Crystal; Space group; Functional; Remark; Energy of mixing from MgS and CdS in the F-43m structure [meV/atom]
Mg3CdS4; P-43m; hybrid DFT (HSE06); doubtful: it includes the strain energy of another functional's geometry; -0.211